DFT results

crystal  space group  system  theory  remark  result
α-quartz SiO2  P3221  C on Si's site, charge 0, C2 symmetry, local vibrational mode: the 3rd highest of 6, in a phonon gap  RPBE at r2SCAN's lattice  its lab check passed, but had no case like this  harmonic vibrational frequency 931 cm-1
diamond cubic silicon  Fd-3m  nitrogen–selenium defect pair (N_i–Se_Si), charge +1, Cs symmetry, local vibrational mode: the highest of 3  r2SCAN meta-GGA  -  harmonic vibrational frequency 1042 cm-1; harmonic mode frequency ω (64-site supercell, Brillouin zone sampled at one point) 1046 cm-1; harmonic frequency ω with nitrogen-15 substituted for the defect's nitrogen-14 atom 1013 cm-1
β-phase Si3N4 (0001) surface with areal densities of 6.0 NH2/nm² and 6.0 NH/nm²  -  band of the C-H stretch of CH3 bonded to O (mixed with the antisymmetric C-H stretch of CH3 bonded to O; one mode per cell) at the reacting site after the step N-H* + Hf(OMe)4 → N-Hf(OMe)3* + MeOH, cell covering 1.5 square nanometres  rev-vdW-DF2  such values missed their lab check in r2SCAN+rVV10; the product may have lower forms  harmonic frequency 2895 cm-1
monoclinic zirconia  P2_1/c  hydrogen–hydrogen defect pair (H_i–H_i), charge 0, C1 symmetry, local vibrational mode: the 3rd highest of 4, a rattling of H2 mixed with its rotation, which is far from harmonic  RPBE at r2SCAN's lattice  -  harmonic vibrational frequency 1040 cm-1
bare Ru(0001)  -  band of the antisymmetric Ru-O stretch of O bonded to three Ru (4 modes per cell) at the reacting site after the step O2 → O* + O* (O2 dissociates at its O-O bond), 1.0 nm² cell  rev-vdW-DF2  such values missed their lab check in r2SCAN+rVV10; the product may have lower forms  intensity-weighted mean harmonic frequency 411 cm-1
monoclinic hafnium oxide  P2_1/c  silicon–carbon defect pair (Si_Hf–C_O), charge +4, at a 3-fold site of O, C1 symmetry, local vibrational mode: the 2nd highest of 3, mainly a stretch of O-C  PBEsol at r2SCAN's lattice  its lab check passed, but had no case like this  harmonic vibrational frequency 1340 cm-1
diamond-cubic germanium  Fd-3m  substitutional oxygen (O_Ge), at the measured lattice, charge 0, C2v symmetry, local vibrational mode: the highest of 2, an asymmetric Ge-O-Ge stretch  RPBE  -  harmonic mode frequency ω (64-site supercell, Brillouin zone sampled at one point) 509 cm-1
bare AlN(10-10)  -  band of the antisymmetric deformation of CH3 bonded to Al and Si (mixed with the antisymmetric deformation of CH3 bonded to Si; 2 modes per cell) at the reacting site after the step SiMe3(NMe2) → SiMe3* + NMe2*, 0.9 nm² cell  rev-vdW-DF2  the product may have lower forms  intensity-weighted mean harmonic frequency 1418 cm-1
α-alumina  -  hydrogen–magnesium defect pair (H_i–Mg_Al), charge +2, C1 symmetry, local vibrational mode: the highest of 3, mainly a stretch of O-H  r2SCAN meta-GGA  rough, as the stretch pulls hard on its neighbours  harmonic vibrational frequency 3133 cm-1; harmonic wavenumber with deuterium substituted for the hydrogen atom of the defect 2285 cm-1; harmonic vibrational frequency with ¹⁸O substituted for ¹⁶O at an O site 1.00 Å from the defect H atom 3122 cm-1
gaseous AsF2Cl⁻  -  doublet, anion of: chlorodifluoroarsine  ωB97X-D3(BJ)  -  harmonic normal-mode frequency no. 1 of 6 counted from the lowest 70 cm-1; harmonic normal-mode frequency no. 2 of 6 counted from the lowest 133 cm-1; harmonic normal-mode frequency no. 3 of 6 counted from the lowest 196 cm-1; harmonic normal-mode frequency no. 4 of 6 counted from the lowest 292 cm-1; harmonic normal-mode frequency no. 5 of 6 counted from the lowest 487 cm-1; harmonic normal-mode frequency no. 6 of 6 counted from the lowest 652 cm-1
4H-SiC  P63mc  C on Si's site next to Ti on Si's site, 4H polytype, charge 0, C1 symmetry, local vibrational mode: the 3rd highest of 5 found about its light atoms, in a phonon gap  PBEsol at r2SCAN's lattice  its lab check passed, but had no case like this; the defect has a further local mode, which wasn't calculated  harmonic vibrational frequency 707 cm-1